Calculated properties

- 4H-silicon carbide, vacancy-P pair (V$_\text{C}$–P$_\text{C}$), on the hexagonal site of C and the hexagonal site of C, net spin 1 μB at charge 0 and 0 μB at charge -1: DD-r2SCAN (remark: one charge is never the lowest (negative U); such values missed their lab check) vertical luminescence energy for conduction-band electron capture, initial defect charge 0 0.44 eV, Franck-Condon photoionization energy for electron release from charge -1 1.82 eV, vertical emission energy for radiative hole capture at charge state -1 1.69 eV, vertical optical transition energy for hole ionization at q = 0 3.06 eV
- baddeleyite-type hafnium oxide, Ta-N pair (Ta$_\text{Hf}$–N$_\text{O}$), on the O site with 3 Hf neighbours at a mean 2.08 Å, net spin 1 μB at charge +3 and 0 μB at charge +2, in a metastable form at charge +3: DD-r2SCAN (remark: one charge is never the lowest (negative U); the pair isn't bound at some charges; such values missed their lab check) vertical luminescence energy for conduction-band electron capture, initial defect charge +3 3.41 eV, Franck-Condon photoionization energy for electron release from charge +2 6.16 eV